Calculated properties

α-PbO₂-type (TiO₂)_16 cell with Y occupying 1 and V occupying 1 of the Ti positions, lowest arrangement found, stress-free, space group P1 / r2SCAN+rVV10 (remark: not checked against measurements; the α-PbO2-type cell's phonons weren't tested) / shortest lattice constant: 4.578 Å / middle lattice constant: 4.915 Å / longest lattice constant: 5.521 Å / volume per formula unit: 31.05 Å³ / largest displacement from an ideal site: 0.40 Å